Simulation summary

1. HfCp2Me2 adsorbed on bare Cu(111), 1.14 intact molecules per nm²: r²SCAN+rVV10 shortest bond from adsorbate H to surface Cu 1.97 Å, largest change in Hf-C bond length on adsorption 0.032 Å, largest change in C-H bond length on adsorption 0.021 Å